DFT results

r2SCAN run on Si_Mo substitutional defect at the (114) symmetric [1-10]-tilt grain boundary in C11b MoSi2, substituting on the most compressed Mo site, one antisite atom per 0.81 nm² (remark: not checked against measurements) finished: solute segregation energy, referenced to a substitutional site in bulk MoSi2 (negative values favour segregation) = -1.06 eV
PBEsol run on Mo substituting for Si at the coincidence interface of tetragonal MoSi2(110) with N-terminated wurtzite AlN(000-1), Γ = 1/0.71 nm⁻² (antisite atoms), 4:9 surface-cell registry, azimuthal rotation 0.1°, AlN strained -2.8% and -3.1% (remark: not checked against measurements; an idealized interface, with no sites tried inside the AlN) finished: solute binding energy at the most stable site relative to a substitutional site in bulk MoSi2, negative if bound = -3.55 eV
r2SCAN run on P substituting for Mo at the tetragonal MoSi2(110)/Ti-terminated TiN(111) coincidence interface, one solute per 0.71 nm² of interface, lattice-matched at 4:9 surface cells with a 0.1° twist, mismatch strain of 0.9% and 0.6% taken up by TiN (remark: not checked against measurements; an idealized interface, with no sites tried inside the TiN) finished: solute binding energy at the most stable site relative to a substitutional site in bulk MoSi2, negative if bound = -4.00 eV
r2SCAN run on B substituting for Si at the coincidence interface of tetragonal MoSi2(110) with β-Si3N4(0001), solute on an Si site, 1.9 Å from the interface, 0.53 nm²/solute, 3:1 matched surface cells, rotated 29.9°, Si3N4 strained by 3.1%/2.8% (remark: not checked against measurements; an idealized interface, with no sites tried inside the Si3N4; the solute relaxes over 1 Å off that site) finished: solute segregation energy, referenced to a substitutional site in bulk MoSi2 (negative values favour segregation) = -0.44 eV